At the PBEsol+U level, the (110) CuAsO4 surface (I4_1md, No. 109) (slab thickness = 6.7 Å) shows a calculated electronic band gap of 0.49 eV.
According to r2SCAN+D3(BJ), a 2D form of Hf2ZrS4Te2 (C2/m, No. 12) (layer count 2) has a calculated electronic band gap of 0.23 eV.